First-principles data

compound  space group  functional  result
Mg₅Co₆Al  Immm  r2SCAN+rVV10  total magnetic moment per atom 0.68 μB/atom
LuFeZn₄  F4̄3m  PET-OMat-S (machine-learned potential)  lowest optical phonon frequency at Γ (imaginary shown as negative) 90.17 cm⁻¹